Task: estimate the HSE06, as a correction to r2SCAN+U+rVV10 result for the (110) surface plane of α-nickel molybdate (C2/m) (remark: about 1.2 eV less on a face of like energy).
Answer: HSE06 ionisation potential (IP) 8.62 eV and depth of the HSE06 conduction band edge below the vacuum level at the most stable surface 4.59 eV

Task: estimate the r2SCAN+rVV10 result for the (0001) surface plane of Na<sub>2</sub>HfCl<sub>6</sub> (sodium hexachlorohafnate) (R-3).
Answer: electron affinity at the semilocal level 3.68 eV and ionisation energy I at the semilocal level 8.23 eV